Task: estimate the DD-PBE0 + transition-state theory with r2SCAN prefactors result for V_O defect in amorphous InGaZnO₄ generated with a cooling rate of 3 K/ps (mean over samples) (remark: a learned potential made the glass; not checked against measurements).
Answer: lg(D / cm² s⁻¹) at 100 °C for q = +2 -22.7, lg(D / cm² s⁻¹) at 200 °C for q = +2 -18.1, lg(D / cm² s⁻¹) at 300 °C for q = +2 -15.1 and lg(D / cm² s⁻¹) at 400 °C for q = +2 -13.0